Calculated properties

We ran r2SCAN on r2SCAN+rVV10 geometries on a surface Mo atom (bonded to 10 Mo, and to Cl of the adsorbate; level with the adsorbate-free surface's top heavy atom; one of 2 alike) beside intact adsorbed AlCl3 on adsorbate-free Mo(110) (adsorption density 0.89 nm⁻²) (remark: at best metastable, as a reacted form is lower) and found that its atoms-in-molecules (AIM) charge on Mo in the ground state is 0.15 e, its Bader atomic charge q(Mo) in the core-hole final state, hole charge counted is -0.28 e and its max–min spread in initial-state Mo 3d5/2 chemical shifts among like atoms is 0.07 eV.